an independent-particle absorption spectrum (r2SCAN+D3, shifted to HSE06's gap) run on NbS2I2 in C2/m finished: electronic permittivity by independent particles = 6.49, spread of the onset of absorption between polarisations = 0.37 eV, calculated height of the onset of absorption above the band gap = 0.44 eV
PBEsol, quasi-harmonic to first order run on Pr2PbN in P6_3/mmc finished: mean linear thermal expansion from 300 to 1000 K by PBEsol = 10.5 10⁻⁶/K, mean linear thermal expansion at 300 K by PBEsol = 10.0 10⁻⁶/K, mean Grüneisen parameter at 300 K by PBEsol = 1.47
vdW-DF3-opt2 run on InSCl in P2_1/m finished: magnetic moment = 0.00 μB/atom
r2SCAN run on SrCuTaS4 in I222 finished: density = 4.59 g/cm³, cohesive energy = 4.99 eV/atom
Boltzmann equation in PET-MAD, on a structure that the potential relaxed and DFT didn't run on LiCaCl3 in C2/c, temperature: 300 finished: mean lattice thermal conductivity at 300 K by the Boltzmann equation in a learned potential = 0.99 W/(m K), lattice thermal conductivity in its best direction at 300 K by the Boltzmann equation in a learned potential = 1.35 W/(m K), lattice thermal conductivity in its worst direction at 300 K by the Boltzmann equation in a learned potential = 0.70 W/(m K), ratio of the best direction's lattice thermal conductivity to the worst's at 300 K by the Boltzmann equation in a learned potential = 1.93, mean lattice thermal conductivity with one isotope of each element at 300 K by the Boltzmann equation in a learned potential = 1.00 W/(m K), mean width of the phonons, as a share of their frequency, at 300 K by the Boltzmann equation in a learned potential = 5.2 %
r2SCAN+rVV10 run on Mg3WO6 in R3 finished: formation energy = -2.81 eV/atom
r2SCAN+rVV10 run on K3Ti2O4F3 in Fmm2 finished: formation energy = -3.14 eV/atom
r2SCAN run on AcAlI in P-3m1 finished: width of the hyperbolic range of photon energy = 0.36 eV, chroma C* = 7, lightness L* = 65, redness a* = -6, yellowness b* = 4, least plasma energy over polarisations = 0.61 eV
r2SCAN run on CaPt2Ge2 in I4/mmm finished: width of the hyperbolic range of photon energy = 0.00 eV, chroma C* = 22, lightness L* = 75, redness a* = -2, yellowness b* = 22, least plasma energy over polarisations = 5.37 eV
r2SCAN run on YSeS in P4/nmm finished: width of the clear window above the lowest plasmon = 0.00 eV, width of the hyperbolic range of photon energy = 2.03 eV, chroma C* = 48, lightness L* = 78, redness a* = 1, yellowness b* = 48
r2SCAN run on Li8BaZn in R-3m finished: volume = 24.3 Å³/atom
r2SCAN+rVV10 run on Cs2GeBr6 in Fm-3m finished: volume = 33.3 Å³/atom
r2SCAN+rVV10 run on CsTlSn2Te4 in I222 finished: lowest optical vibration = -21 cm⁻¹, highest vibration at Γ, with the longitudinal shift = 183 cm⁻¹
r2SCAN, for one domain at 0 K run on Ba2LaVO6 in Cmc2_1 finished: size of the longitudinal piezoelectric coefficient d along c = 3.8 pC/N
r2SCAN run on BiMg2VO6 in Cmcm finished: magnetic moment = 0.00 μB/atom
r2SCAN run on Tl2CaO4 in Cmcm finished: density = 8.78 g/cm³, energy above competing phases = -1 meV/atom, cohesive energy = 4.01 eV/atom